formula & system & functional & remark & ΔBE(Hf 4f7/2) vs. the substrate peak [eV] \\
\hline
chlorinated monoclinic HfO2(-111), with 2.3 terminal Cl and 6.9 bridging Cl per nm² & surface Hf atom (bonded to 5 O and 2 Cl; 2.3 Å below the surface's top heavy atom; one of 3 alike) & HSE06 ΔSCF on r²SCAN+rVV10 geometries & its lab check passed, but had no case like this; less sure for a transition metal in a compound & -0.37 \\